DFT results

formula & system & method & remark & result \\
\hline
amorphous InGaZnO4 of low density (5.24 g/cm³) & In atom (neighbours O at 2.07, 2.07, 2.13, 2.18 and 2.25 Å; nearest metal Ga at 2.92 Å; 4.97 Å from the defect) at an O vacancy (charge +1; the missing O was bonded to 1 In and 2 Zn; nearest metals Zn at 2.0 Å, In at 2.2 Å, Zn at 2.9 Å, Ga at 3.1 Å and Ga at 3.3 Å) & LAK on r²SCAN geometries & not checked against measurements; a learned potential made the glass; it may ionize in a larger cell; the isotropic part lacks core polarization; this form is never the stable one in HSE06 & isotropic ¹¹⁵In hyperfine coupling 205 MHz; principal ¹¹⁵In hyperfine value (smallest in size) 204 MHz; principal ¹¹⁵In hyperfine value (middle in size) 204 MHz; principal ¹¹⁵In hyperfine value (largest in size) 209 MHz \\
SiO$_{2}$(0001) (α-quartz, 9.7 geminal SiOH/nm²) & ordered monolayer of the aminosilane C22H49NSi (O-H* + R-SiMe2(NMe2) → O-SiMe2R* + HNMe2, R = octadecyl), packing density 2.44 molecules/nm², 2 per supercell & r²SCAN+rVV10 on rev-vdW-DF2 geometries & this kind of calculation missed its lab check; such changes were mostly too negative & change in work function on coating (the step in the vacuum level, with no band bending) -0.97 eV \\